DFT results

At the r2SCAN level, tetragonal Cs4Na4Sb (I4/m) shows a density of 2.10 g cm⁻³, a ΔE vs. competing phases of 140 meV atom⁻¹, an energy of cohesion of 1.18 eV atom⁻¹ and a Fermi-level density of states of 0.32 per eV per atom.

According to r2SCAN, Na2BaW2O8 (R-3) has a density of 5.71 g cm⁻³, a ΔE vs. competing phases of 56 meV atom⁻¹ and an energy of cohesion of 5.83 eV atom⁻¹.

At the PBEsol level, trigonal C2Mg3N10Zr9 (P-3m1) shows a density of 6.28 g cm⁻³, a ΔE vs. competing phases of -9 meV atom⁻¹ and a Fermi-level density of states of 0.14 per eV per atom.

At the r2SCAN level, wurtzite AsB (P63mc) shows a density of 5.20 g cm⁻³, a ΔE vs. competing phases of 30 meV atom⁻¹ and an energy of cohesion of 4.62 eV atom⁻¹. When AsB (F-43m) is measured, the density is 5.22 g/cm³.

According to r²SCAN+rVV10, tetragonal La3Sb4Te4Y (P4mm) has a density of 6.85 g cm⁻³, a ΔE vs. competing phases of 11 meV atom⁻¹, an energy of cohesion of 4.63 eV atom⁻¹ and a Fermi-level density of states of 0.21 per eV per atom.

At the r2SCAN level, orthorhombic Ge3NdNi (Cmmm) shows a density of 7.48 g cm⁻³, a ΔE vs. competing phases of 3 meV atom⁻¹ and a Fermi-level density of states of 0.26 per eV per atom.

At the r2SCAN level, rhombohedral CNTi2 (R-3m) shows a density of 5.16 g cm⁻³, a ΔE vs. competing phases of 8 meV atom⁻¹, an energy of cohesion of 6.93 eV atom⁻¹ and a Fermi-level density of states of 0.33 per eV per atom.

According to r2SCAN, hexagonal Li4O3 (P-6m2) has a density of 2.25 g cm⁻³, a ΔE vs. competing phases of 100 meV atom⁻¹ and an energy of cohesion of 3.73 eV atom⁻¹.

At the r2SCAN level, rhombohedral B2W (R-3m) shows a density of 12.46 g cm⁻³, an energy of cohesion of 7.12 eV atom⁻¹ and a Fermi-level density of states of 0.30 per eV per atom. Experiment gives B2W (hexagonal) a density of 12.75 g/cm³.

At the r2SCAN level, monoclinic Ga4O8Ti (C2/m) shows a density of 5.21 g cm⁻³, a ΔE vs. competing phases of 5 meV atom⁻¹ and an energy of cohesion of 5.35 eV atom⁻¹.

At the r2SCAN level, In2W3O12 (Pbcn) shows a density of 5.08 g cm⁻³, a ΔE vs. competing phases of 9 meV atom⁻¹ and an energy of cohesion of 5.86 eV atom⁻¹.

According to r2SCAN, orthorhombic AlCoSi (Aea2) has a density of 4.81 g cm⁻³, a ΔE vs. competing phases of 49 meV atom⁻¹, an energy of cohesion of 4.70 eV atom⁻¹ and a Fermi-level density of states of 0.01 per eV per atom.